First-principles data

We ran r2SCAN with spin–orbit coupling on electrons in Ag2Al2SeS3 (C2) and found that its peak τ-scaled power factor σS²/τ at 300 K is 1.9 ×10¹⁰ W/(m K² s), its peak τ-scaled power factor σS²/τ at 600 K is 5.3 ×10¹⁰ W/(m K² s) and its peak τ-scaled power factor σS²/τ at 900 K is 9.5 ×10¹⁰ W/(m K² s).
When cubic NdCu3Fe4O12 (neodymium copper iron oxide) (Im-3) is calculated with r2SCAN+U, the average Nd vibrational frequency ω_av is 130 1/cm, the average Cu vibrational frequency ω_av is 269 1/cm, the average Fe vibrational frequency ω_av is 248 1/cm and the average O vibrational frequency ω_av is 443 1/cm.
When Nd2HgO4 (C2/m) (at 600 K) is calculated with r²SCAN, the 50% quantile of the κ_L-weighted phonon frequency distribution is 40 1/cm and the 90% quantile of the κ_L-weighted phonon frequency distribution is 127 1/cm.
When tetragonal ZrOS (P4/nmm) is calculated with HSE06 with spin–orbit coupling, the ratio of electrical conductivity to relaxation time at 900 K without doping is 0.00021 ×10¹⁸ per Ω m s.